Within r2SCAN+rVV10, non-crystalline phosphorus-selenium-sulfur (5 at.% P, 68 at.% Se and 27 at.% S) (remark: a learned potential made the glass) is found to have a density of 3.504 g/cm³, a Young's modulus of 10.9 GPa, a mean coordination of 2.04, a mean bond length of 2.268 Å and a formation energy of 0.0777 eV/atom. Within r2SCAN+rVV10, non-crystalline Ga17.7Si9.5W6.8O66 (remark: a learned potential made the glass) is found to have a density of 4.264 g/cm³, a Young's modulus of 52.7 GPa, a mean coordination of the cations of 4.38, a mean bond length of 1.803 Å and a formation energy of -2.28 eV/atom. amorphous Sn15Te78Se7 was studied in r2SCAN+rVV10 (remark: a learned potential made the glass), where its density equals 5.805 g/cm³, its Young's modulus equals 21.3 GPa, its mean coordination equals 2.59, its mean bond length equals 2.879 Å and its formation energy equals 0.0110 eV/atom. Within r2SCAN+rVV10, amorphous La78Ta14Zr8 oxide (remark: a learned potential made the glass) is found to have a density of 6.463 g/cm³, a Young's modulus of 86.4 GPa, a mean coordination of the cations of 6.53, a mean bond length of 2.387 Å and a formation energy of -3.63 eV/atom. Within r2SCAN+rVV10, amorphous SiO₂-K₂O-B₂O₃-Na₂O (molar ratio 66.7:20:8.7:4.7) (remark: a learned potential made the glass) is found to have a mean bond length of 2.179 Å and a formation energy of -2.73 eV/atom. Within r2SCAN with HSE06's shift, non-crystalline Si28.8B9.1O43.4N18.6 (remark: a learned potential made the glass) is found to have a theoretical Tauc gap of 5.18 eV and a refractive index at 633 nm of 1.632. non-crystalline Zn31.2Ga8.6Sn5.4O54.9 was studied in r2SCAN+rVV10 (remark: a learned potential made the glass), where its density equals 5.706 g/cm³, its Young's modulus equals 101 GPa, its mean coordination of the cations equals 4.50, its mean bond length equals 1.979 Å and its formation energy equals -1.69 eV/atom. amorphous Si64La36 oxide was studied in HSE (remark: a learned potential made the glass), where its theoretical gap with tail states equals 5.87 eV. amorphous Pb46Bi20Al9Te25 oxide was studied in r2SCAN with HSE06's shift (remark: a learned potential made the glass), where its theoretical Tauc gap equals 3.16 eV and its refractive index at 633 nm equals 2.261. Within r2SCAN+rVV10, amorphous Hf71Si20Al9 oxynitride with 50% N (remark: a learned potential made the glass) is found to have a density of 8.411 g/cm³, a Young's modulus of 167 GPa, a mean coordination of the cations of 5.45, a mean bond length of 2.062 Å and a formation energy of -2.50 eV/atom. Within r²SCAN, amorphous As19Se37S31Te13 (remark: a learned potential made the glass) is found to have a static dielectric constant of 12.1. amorphous Si50Al25Y25 oxide was studied in r2SCAN+rVV10 (remark: a learned potential made the glass), where its density equals 3.291 g/cm³, its Young's modulus equals 92.2 GPa, its mean coordination of the cations equals 4.73, its mean bond length equals 1.909 Å and its formation energy equals -3.24 eV/atom. non-crystalline Ti17Te16.3O66.7 was studied in r2SCAN+rVV10 (remark: a learned potential made the glass), where its density equals 4.777 g/cm³, its Young's modulus equals 70.7 GPa, its mean coordination of the cations equals 4.79, its mean bond length equals 1.941 Å and its formation energy equals -2.21 eV/atom. amorphous Zn32Sn26In23W19 oxide was studied in r²SCAN (remark: a learned potential made the glass), where its static dielectric constant equals 13.8. Within a learned potential, non-crystalline Si29.6Al3.1Mg1.7O65.6 is found to have a density of 2.226 g/cm³, a number density of 66.81 atoms/nm³ and a mean coordination of the cations of 4.036. Within r2SCAN with HSE06's shift, amorphous Si74Ca14Mg7Al5 oxide (remark: a learned potential made the glass) is found to have a theoretical Tauc gap of 6.65 eV and a refractive index at 633 nm of 1.546. Within r2SCAN+rVV10, amorphous HfO₂-SiO₂-Al₂O₃ (molar ratio 80:17.4:2.6) (remark: a learned potential made the glass) is found to have a density of 8.032 g/cm³, a Young's modulus of 139 GPa, a mean coordination of the cations of 5.82, a mean bond length of 2.034 Å and a formation energy of -3.56 eV/atom. Within r2SCAN with HSE06's shift, non-crystalline Zr16.5Ti15.5Al1.7O66.4 (remark: a learned potential made the glass) is found to have a theoretical Tauc gap of 4.19 eV and a refractive index at 633 nm of 2.269. Within r2SCAN+rVV10, non-crystalline Zn30.5W8.2Ga2.5O58.8 (remark: a learned potential made the glass) is found to have a density of 5.855 g/cm³, a Young's modulus of 68.6 GPa, a mean coordination of the cations of 4.44, a mean bond length of 1.942 Å and a formation energy of -1.81 eV/atom. non-crystalline BN:H (35 at.% B, 30 at.% N and 35 at.% H, 1.638 g/cm3) was studied in r2SCAN+rVV10 (remark: a learned potential made the glass), where its Young's modulus equals 82.8 GPa, its mean coordination equals 3.31, its mean bond length equals 1.487 Å, its formation energy equals -0.589 eV/atom and its pressure equals 0.43 GPa. amorphous zirconium-copper-aluminum-yttrium (55 at.% Zr, 25 at.% Cu, 10 at.% Al and 10 at.% Y) was studied in r²SCAN (remark: a learned potential made the glass), where its density equals 6.312 g/cm³, its mean coordination equals 12.1, its mean bond length equals 3.066 Å and its formation energy equals -0.0672 eV/atom. Within r2SCAN with HSE06's shift, amorphous Sb40S41Se10Te9 (remark: a learned potential made the glass) is found to have a refractive index at 1550 nm of 3.100. amorphous Ge25Si20Ga11Se44 was studied in r2SCAN+rVV10 (remark: a learned potential made the glass), where its density equals 4.290 g/cm³, its Young's modulus equals 41.4 GPa, its mean coordination equals 3.21, its mean bond length equals 2.421 Å and its formation energy equals -0.207 eV/atom. Within r2SCAN with HSE06's shift, non-crystalline phosphorus-selenium (8 at.% P and 92 at.% Se) (remark: a learned potential made the glass; this method failed a lab check: Tauc gap, between like materials) is found to have a theoretical Tauc gap of 1.50 eV.